First-principles data

scheelite-type YVO4 (101) surface, 13.7 Å film; N12 (remark: doubtful: it includes the strain energy of another functional's geometry); specific surface energy 0.9 J/m2
tetragonal Li2BaAs2 (100) surface [I4/mmm], 13.5 Å film; DFT (PBEsol); specific surface energy 0.9 J/m2
monoclinic WCr5 (100) surface [C2/m], 8.6 Å film; DFT (r2SCAN); specific surface energy 3.7 J/m2
cementite-type Cr3C (001) surface, 4.5 Å film; hybrid DFT (HSE06) (remark: doubtful: it includes the strain energy of another functional's geometry); specific surface energy 2.9 J/m2
orthorhombic YRhGe (110) surface [Pnma], 5.4 Å film; DFT (PBEsol); specific surface energy 1.8 J/m2
tetragonal MnPd4Al5 (110) surface [P4/mmm], 6.4 Å film; hybrid DFT (HSE06) (remark: doubtful: it includes the strain energy of another functional's geometry); specific surface energy 1.3 J/m2
hexagonal SrCu3Si2 (10-10) surface [P63/mmc], 10.4 Å film; DFT (r2SCAN); specific surface energy 1.3 J/m2
orthorhombic In2AlAs3 (010) surface [Imm2], 12.6 Å film; DFT (PBEsol); specific surface energy 0.6 J/m2
monoclinic ordered CdS0.2Te0.8 (010) surface [Cm], 9.0 Å film; Stillinger-Weber (force field); specific surface energy 0.6 J/m2
monoclinic Bi3AsTe3 (010) surface [P21/m], 10.8 Å film; DFT (r2SCAN) (remark: doubtful: it includes the strain energy of another functional's geometry); specific surface energy 0.4 J/m2
VMoC [P3m1], (11-20) surface, 5.9 Å film; DFT (r2SCAN); specific surface energy 3.5 J/m2
tetragonal Nb6WRh (100) surface [I4/mmm], 11.4 Å film; hybrid DFT (HSE06) (remark: doubtful: it includes the strain energy of another functional's geometry); specific surface energy 2.6 J/m2
cubic LaPt (110) surface [Fm-3m], 16.8 Å film; DFT (PBEsol); specific surface energy 1.1 J/m2
tetragonal BaPt4In6 (001) surface [I-42m], 10.0 Å film; HISS (remark: doubtful: it includes the strain energy of another functional's geometry); specific surface energy 1.2 J/m2
rhombohedral Nb7Rh6 (10-11) surface [R-3m], 8.9 Å film; DFT (LDA) (remark: doubtful: it includes the strain energy of another functional's geometry); specific surface energy 3.0 J/m2
rhombohedral In3Se (11-20) surface [R-3m], 3.9 Å film; hybrid DFT (HSE06) (remark: doubtful: it includes the strain energy of another functional's geometry); specific surface energy 0.3 J/m2
trigonal Al2WO6 (11-20) surface [P-31m], 9.5 Å film; revTPSS (remark: doubtful: it includes the strain energy of another functional's geometry); specific surface energy 1.4 J/m2
MgNiSn2 [Cmmm], (100) surface, 6.9 Å film; DFT (LDA) (remark: doubtful: it includes the strain energy of another functional's geometry); specific surface energy 0.9 J/m2
monoclinic FrVTe2 (001) surface [C2/c], 11.3 Å film; r²SCAN+D3(BJ) (remark: doubtful: it includes the strain energy of another functional's geometry); specific surface energy 0.5 J/m2
tetragonal Ni2AuCu (100) surface [I-4m2], 5.5 Å film; MACE-MPA-0 (machine-learned potential); specific surface energy 1.6 J/m2
monoclinic InAl2NAs2 (010) surface [Cm], 3.7 Å film; DFT (PBEsol); specific surface energy 0.5 J/m2
tetragonal Ni8Cu (110) surface [I4/mmm], 10.4 Å film; DFT (r2SCAN); specific surface energy 2.5 J/m2
orthorhombic BaCuSn2 (001) surface [Cmcm], 4.6 Å film; DFT (r2SCAN); specific surface energy 0.7 J/m2
monoclinic NiVO4 (001) surface [C2/m], 6.0 Å film; DFT (r2SCAN); specific surface energy 0.4 J/m2